DFT results

Calculations on neutral Al on the Fe site (AlFe) in AlFeLa2O6 in No. 148 (40-atom cell) with DD-RSH-CAM (remark: not the ground state) yield a computed largest eigenvalue gap in the neighborhood of the Fermi level of 5.853 eV, a computed HOMO-LUMO energy gap ΔE_HL of 5.853 eV, a net spin magnetisation per cell of 15 μ_B and a maximum local spin moment of 4.371 μ_B.
With GGA-PBEsol, we obtain for a Bi-on-Al substitution in A15 AlV3 (site fraction 1/8) (remark: doubtful) a net spin magnetisation per cell of 0.001 μ_B.